DFT results

formula & system & functional & remark & log10 of the site-normalized net reaction rate in s⁻¹ at 150 °C, with competing channels neglected & log10 of the site-normalized net reaction rate in s⁻¹ at 250 °C, with competing channels neglected & log10 of the site-normalized net reaction rate in s⁻¹ at 350 °C, with competing channels neglected & log10 of the site-normalized net reaction rate in s⁻¹ at 450 °C, with competing channels neglected \\
\hline
amorphous SiO2 surface bearing 4.1 OH groups per nm² & reaction O-H* + HBpin → O-B(pin)* + H2 (HBpin = pinacolborane), surface cell area 1.45 nm², p = 10 Pa & transition-state theory on r2SCAN+rVV10 & this method missed its lab check on sticking probabilities; one patch of a glass that a learned potential made; the slab has a lower form & -3.9 & -3.5 & -3.3 & -3.1 \\